Calculated properties

Crystal & Case & Theory & Remark & Result \\
\hline
cubic Y₂O₃ & interstitial Cl atom (Clᵢ), Δμ_i = 0 for all elements, relative to the elemental phases & rev-vdW-DF2 with HSE06 band edges & a lower state may be missing; the guest may have taken a host atom's site; not checked against measurements & midgap formation energy 0.50 eV; lowest-formation-energy charge state at midgap -1 e \\
one H2O molecule incorporated in a-InGaZnO₄ (intact or as two OH groups) & averaged over void-adjacent sites & DD-PBE0 & a learned potential made the glass; not checked against measurements, and a related check on crystals missed & total energy of the two-hydroxyl configuration minus that of the molecular configuration -0.35 eV \\
H-substituted O site in an a-Al₂O₃ layer stack contacted by TiN(001) electrodes & 1.9 Å from the outermost atomic plane of the electrode at interface 1, coordinated by 3 Al and 1 Ti, 8.6×10¹³ cm⁻² & r2SCAN & one site in one model; includes another atom's leaving its site & number of electrons donated to the metal gate by the defect, Bader partitioning 0.78; d_min of the H atom (bond to Al) 1.75 Å; net atomic charge of H from Bader analysis -0.81 e \\
WCl₆ on the hydroxylated (1̄11) facet of monoclinic-phase HfO₂ bearing both terminal (2.3 nm⁻²) and bridging (2.3 nm⁻²) OH & intact molecule, surface coverage 0.76 nm^-2 & rev-vdW-DF2//r²SCAN+rVV10 & not checked against measurements; at best metastable, as a reacted form is lower in r2SCAN+rVV10; a bond of the surface opens & ΔE_ads (negative means binding) -1.01 eV \\
F-terminated amorphous Al₂O₃ (7.2 F nm⁻²) & - & HSE06 ΔSCF on r²SCAN+rVV10 geometries & its lab check passed, but had no case like this; one small patch, and a learned potential made the glass; the surface is metastable, as it has a lower form & vacuum-referenced O 1s XPS binding energy of the interior component at a depth of roughly 5 Å (calibrated to a single measured peak) 537.72 eV \\
gas-phase dissociation IrCp(PH3)⁺ → IrCp⁺ + PH3 & - & ωB97M-V//ωB97X-D3(BJ) & not checked against measurements & ΔE_diss(0 K) 2.53 eV \\
oxygen vacancy in TaN(001)/a-Al₂O₃/TaN(001) stack with oxygen content raised by 4.8 atoms per nm² & in a-Al₂O₃, 7.8 Å from the outermost atomic plane of the electrode at interface 1, coordinated by 3 Al, 8.0×10¹³ cm⁻² & LAK & one site in one model; includes a wider rearrangement of the stack; a lone defect's would differ; not checked against measurements & E_f(E_F,electrode) relative to molecular O₂ 6.34 eV; oxygen scavenging energy of this site, with the O ending as an interstitial in the electrode interior (negative = favorable) 4.88 eV; ΔE for O transfer from this site to the nearest interface (negative = exothermic) 3.38 eV \\
MoSi₂ (C11b), (103)[010] symmetric tilt GB, Cl on Si site & 1 solute atom per 0.99 nm² & RPBE & not checked against measurements & Rice-Wang ΔW_sep per solute, most favorable free-surface site on either side of the fracture (< 0 embrittling) -4.02 eV \\